| compound | symmetry | case | method | result |
|---|---|---|---|---|
| SrPdAu₄In | I4̄m2 | Mössbauer hyperfine parameters of 197Au | r²SCAN | quadrupole splitting (QS) at the Au site -2.09 mm/s; Vzz at the Au nucleus -18.3 ×10²¹ V/m²; electric field gradient asymmetry η at the gold nucleus 0.70 |
| In6IrO12 | R-3 | 193Ir Mössbauer spectrum | r²SCAN | quadrupole splitting (QS) at the Ir site 0.84 mm/s; Vzz at the Ir nucleus 5.45 ×10²¹ V/m²; electric field gradient asymmetry η at the iridium nucleus 0.03 |
| Cs₄Au₂O | C2/m | Mössbauer hyperfine parameters of 197Au | r²SCAN | quadrupole splitting (QS) at the Au site 0.43 mm/s; Vzz at the Au nucleus 4.00 ×10²¹ V/m²; electric field gradient asymmetry η at the gold nucleus 0.12 |
| PdAuSb₄ | P2₁/c | Mössbauer hyperfine parameters of 197Au | r²SCAN | quadrupole splitting (QS) at the Au site -0.17 mm/s; Vzz at the Au nucleus -1.61 ×10²¹ V/m²; electric field gradient asymmetry η at the gold nucleus 0.23 |
| Ba₇Au₂N₂ | C2/m | Mössbauer hyperfine parameters of 197Au | r²SCAN | quadrupole splitting (QS) at the Au site -0.94 mm/s; Vzz at the Au nucleus -8.83 ×10²¹ V/m²; electric field gradient asymmetry η at the gold nucleus 0.12 |
| Sr₆TiIr₂O₁₂ | C2/m | Mössbauer hyperfine parameters of 193Ir | r²SCAN | quadrupole splitting (QS) at the Ir site 2.26 mm/s; Vzz at the Ir nucleus 13.7 ×10²¹ V/m²; electric field gradient asymmetry η at the iridium nucleus 0.64 |
| PtAuTe₄ | C2/m | Mössbauer hyperfine parameters of 197Au | r2SCAN+rVV10 | quadrupole splitting (QS) at the Au site -1.20 mm/s; Vzz at the Au nucleus -11.2 ×10²¹ V/m²; electric field gradient asymmetry η at the gold nucleus 0.21 |
| Ti₄AuInN₂ | P6̄m2 | Mössbauer hyperfine parameters of 197Au | r²SCAN | quadrupole splitting (QS) at the Au site -4.04 mm/s; Vzz at the Au nucleus -38.1 ×10²¹ V/m²; electric field gradient asymmetry η at the gold nucleus 0.00 |